crystal; system; theory; Zr-O distance (bond to the leaving group) [Å]; magnitude of the imaginary frequency [cm-1]
fourth transition state in the aqueous cleavage of the Zr-O bond of ZrF3-OSi(OH)3 (a cluster model of a silicate of Zr) by HF with H3O⁺; "3 further explicit waters, etchant at 1 mol/L, its parts already together, a path on which the metal first binds the new group; at this point: Zr-O breaks"; B3LYP-D4/C-PCM; 2.990; 61